Calculated properties

According to binary-encounter-Bethe (BEB) theory on G0W0 levels//ωB97X-D3(BJ), gaseous VEt3(OH) (name: triethyl(hydroxo)vanadium) (remark: not checked against measurements) has an electron-impact total ionization cross section (TICS) at 8 eV of 0.0128 Å², an electron-impact total ionization cross section (TICS) at 10 eV of 0.357 Å², an electron-impact total ionization cross section (TICS) at 12 eV of 1.20 Å², an electron-impact total ionization cross section (TICS) at 15 eV of 3.87 Å², an electron-impact total ionization cross section (TICS) at 20 eV of 9.56 Å² and an electron-impact total ionization cross section (TICS) at 30 eV of 17.7 Å².
At the HSE06 level, Co on Mg's site in MgO [Fm-3m] (charge 0, spin 3/2, about D2h symmetry, nucleus: O with 5 Mg at 2.09 to 2.10 Å and 1 Co at 2.12 Å, 2.12 Å from the atom with the most spin, mean of 2 alike) shows a ¹⁷O isotropic hyperfine coupling constant of -11.3 MHz, an anisotropic ¹⁷O hyperfine coupling constant b (A∥ = a + 2b) of -2.50 MHz, a ¹⁷O nuclear quadrupole coupling e²Qq/h of -1.11 MHz, an EFG asymmetry (V_xx − V_yy)/V_zz of 0.54, a site spin magnetisation (Voronoi-cell integration) of 0.047 electrons and a local s-channel spin population (PAW-sphere projection) of 0.004 electrons.
At the binary-encounter-Bethe (BEB) theory on Hartree-Fock orbitals with an ωB97M-V threshold level, gaseous SeMe(NHtBu) (name: (tert-butylamido)(methyl)selenium) (remark: not checked against measurements) shows a Maxwellian EII rate coefficient at kT_e = 2 eV of 7.5e-16 m³/s, a Maxwellian EII rate coefficient at kT_e = 3 eV of 4.9e-15 m³/s, a Maxwellian EII rate coefficient at kT_e = 5 eV of 2.8e-14 m³/s and a Maxwellian EII rate coefficient at kT_e = 10 eV of 1.4e-13 m³/s.
According to LAK on r²SCAN geometries, Mg-doped InAlP2 (P-4m2, 1.4×10²¹ cm⁻³, 12.5% of In sites substituted) (ordered-alloy model without spin-orbit coupling, periodic arrangement of neutral dopant atoms, undoped bulk r2SCAN cell dimensions) (remark: not checked against measurements) has a depth of the Fermi level below the VBM (pristine host, same hole density, compensating jellium) of 0.279 eV.
At the RPBE level, Sn_2 cluster on Ru(0001) fully covered with H occupying the fcc hollow sites (lowest-lying isomer found, unreacted with the support) (remark: the same calculation in r2SCAN+rVV10 missed its lab check; includes the adatoms' reaction with the surface's H) shows an energy gain per atom on clustering of isolated adatoms (positive if clustering is favorable) of 0.02 eV and an adatom detachment energy (one atom, final state an isolated adatom) of 0.04 eV.
At the RPBE//r²SCAN+rVV10 level, the reaction H2O(g) → O(surface) + H2(g) on Ag(111) slab, initially bare, with O surface coverage of 6.9 atoms per square nanometre (0.86 nm² surface cell) (remark: r2SCAN+rVV10 missed its lab check; a rebuilt layer, which a real surface needn't reach) shows a mean differential reaction energy over the range from zero to this coverage of 2.23 eV.
According to rev-vdW-DF2, the band of the antisymmetric Ga-C stretch of CH3 bonded to Ga (2 modes per cell) at the reacting site after the step Hf-O-H* + GaMe3 → Hf-O-GaMe2* + CH4 (earlier: HfCl4 binds at O-H and loses Cl as HCl, then H2O replaces the grafted group's Cl with OH, releasing HCl (three times)) on α-cristobalite SiO2(101) slab bearing 4.9 single silanols (≡Si-OH) per square nanometer of surface (cell area 1.6 nm²) (remark: such values missed their lab check in r2SCAN+rVV10; the product may have lower forms; less sure, as it couples to atoms that were held) has an intensity-weighted average harmonic wavenumber of 592 cm-1.
At the r²SCAN ΔSCF on r²SCAN+rVV10 geometries level, a surface O atom (bonded to H and 2 Zn; accepting an H bond from O; 0.2 Å above the adsorbate-free surface's top heavy atom) beside the adsorbed product of the step O-ZnEt* + H2O2 → O-Zn(OEt)* + H2O (earlier: ZnEt2 binds at O-H and loses Et as C2H6) on hydroxylated wurtzite ZnO(0001) (5.6 bridging OH/nm²) (0.92 nm⁻² coverage) (remark: its lab check passed, but had no case like this; the slab has an unscreened polarization field; the product may have lower forms) shows a core-hole screening contribution to the O 1s BE shift relative to the substrate signal of 1.06 eV.
According to r²SCAN+rVV10, the band of the rock of NH2 bonded to Si (4 modes per cell) at the reacting site after the step Mo(CO)6 → Mo(CO)5* + CO on (0001) face of beta-Si3N4 carrying 6.0 NH2 sites and 6.0 NH sites per nm² (cell area 1.5 nm²) (remark: not checked against measurements; the product may have lower forms) has an infrared band strength per cell for out-of-plane polarisation of 19 km/mol.
At the r²SCAN+rVV10 on rev-vdW-DF2 geometries level, an ordered monolayer of the phosphonic acid C12H27O3P (R-PO(OH)2 → RPO3H* + H*, R = dodecyl, H* on a surface anion) on bare (10-10) surface of GaN (remark: this kind of calculation missed its lab check; at one density or more, protons moved, so the layer isn't quite the equation's product) shows an energetically most favorable coverage on a per-molecule basis (out of 2.43, 3.04 and 4.06) of 3.04 molecules/nm².
At the DD-r²SCAN level, the silicon-vacancy pair (SiAl–VAl) in cubic aluminum arsenide (most stable configuration of each charge state) (remark: the spin is unsure; not checked against measurements) shows a lowest eigenvalue of the elastic dipole tensor in charge state 0 (positive for lattice expansion) of -7.9 eV, a P_2 (q = 0), elastic dipole tensor eigenvalue with P_1 ≤ P_2 ≤ P_3 (positive for expansion) of -7.5 eV and a highest principal component of the elastic dipole tensor, P_max (charge state 0, positive for expansion of the host) of -1.8 eV.
At the PW6B95-D3(BJ)//ωB97X-D3(BJ) level, the homogeneous gas-phase protolytic reaction between AlH(CH3)2 and HBr producing AlH(CH3)Br and CH4 (remark: the same calculation in ωB97M-V missed its lab check on activation energies) shows a H(TS) − H(separated reactants) at 298 K on the singlet (S = 0) surface of -6.0 kJ/mol.
At the rev-vdW-DF2 level, an ordered monolayer of the alkyne C8H6 (Si-H* + R-C≡CH → Si-CH=CHR*, R = phenyl) on (110)-oriented silicon passivated with one hydrogen atom on each topmost atom (packing density 4.79 molecules/nm², 2 per supercell) (remark: not checked against measurements) shows a per-molecule reaction energy ΔE_r (from the uncoated surface and gaseous reactant, ΔE_r < 0 favorable) of -2.43 eV and a ΔE_rxn per unit area (vs uncoated surface + gas, negative if exothermic) of -11.6 eV/nm².
At the DD-PBE0 on HSE06 geometries level, Mg on Al's site next to O on N's site in wurtzite AlN [P63mc] (charge +1, spin 1/2, about Cs symmetry, nucleus: Mg with 3 N at 1.98 to 2.21 Å and 1 O at 2.02 Å, part of the defect, 2.21 Å from the atom with the most spin) (remark: the sign means little, as η is near 1) shows a magnesium-25 quadrupole coupling constant eQV_zz/h of -17.5 MHz.
At the HISS level, the scandium-vacancy pair (ScSi–VC) in 4H-silicon carbide (on a hexagonal C lattice site and a quasi-cubic Si lattice site, total spin moment 1 μB in the 0 charge state and 0 μB in the -1 charge state) (remark: the spin is unsure; such values missed their lab check) shows an energy released on relaxing charge state 0 from the equilibrium geometry of charge state -1 to its own of 0.48 eV, a Huang–Rhys factor in charge state 0, starting from the geometry of charge state -1 of 9.0, an effective vibrational energy ħΩ of the charge 0 state along the 0/-1 configuration coordinate of 48 meV, an energy released on relaxing charge state -1 from the equilibrium geometry of charge state 0 to its own of 0.46 eV, a Huang–Rhys factor in charge state -1, starting from the geometry of charge state 0 of 8.2 and an effective vibrational energy ħΩ of the charge -1 state along the 0/-1 configuration coordinate of 49 meV.
At the r²SCAN-D4/SMD//B3LYP-D4 level, the aqueous-phase reaction between H2O2 and Ta(O)(OH)2(NHTa(O)(OH)2) producing Ta(O)(OH)2(NH2) and Ta(O)(OH)2(OOH) (pure water as a continuum only, non-dissociated solutes at 1 mol/L) (remark: checked against only a few measurements) shows a free energy of reaction ΔG_r (T = 25 °C) of -38.4 kJ/mol.